Computed values

formula; symmetry; case; theory; result
orthorhombic Ce2O(PO4)2; #64; -; r²SCAN+U; computed least direct gap 2.12 eV
N2O; Pnma; -; r²SCAN+rVV10; "depth of the self-trapped hole's level 0.50 eV; hole self-trapping energy 0.12 eV"
orthorhombic K6Ir2O9; #59; -; r²SCAN; mass that the first step gives off as O2 2.1 %
tetragonal Hf5As4; #87; (310) face; r²SCAN; surface energy 0.71 J/m2